- Gd2MoO4N [C2/m]: DFT (PBE) formation energy -2.55 eV atom⁻¹
- AuP [#142]: HSE06 hybrid DFT theoretical minimum vertical gap between the valence and conduction bands 0.37 eV
- NaBaAlH6 [#216]: G0W0 with the Bethe-Salpeter equation (from r²SCAN) (remark: estimated for the indirect exciton, with the direct one at 5.19 eV) theoretical optical energy gap from BSE on top of G0W0 4.67 eV
- SrCoSi2O6 [#15]: r²SCAN+U volumetric mass density 4.25 g/cc, energy relative to competing phases 0 meV atom⁻¹
- LiLu2NbO6 [#58]: HSE06 hybrid DFT theoretical minimum vertical gap between the valence and conduction bands 4.98 eV, volumetric mass density 7.06 g/cc
- Sc3Pt4In [#166]: r2SCAN meta-GGA mean atomic volume 17.7 Å³/atom
- Rh2TeBr5 [#2], gap: HSE06, wavelength: 589, thickness: 500: r²SCAN+D4 with independent particles and HSE06's gap, at long wavelengths static refractive index in the independent-particle approximation 2.83, long-wavelength birefringence in the independent-particle approximation 0.118
- Rb2CuCoCl6 [#139]: r²SCAN+rVV10 highest magnetic moment on any atom 2.42 μ_B, magnetic polarization J 0.00 T